First-principles data

We ran r2SCAN (on a learned potential's structures, which DFT didn't relax again where its forces were small, with any size correction from that potential's own relaxations) on TaBO4 (space group I41/amd) and found that its migration barrier for interstitial H along the easiest path is 0.565 eV.

We ran r2SCAN+U (on a learned potential's structures, which DFT didn't relax again where its forces were small, with any size correction from that potential's own relaxations) on Magnéli phase V5O9 and found that its migration barrier for interstitial H along the easiest path is 1.21 eV.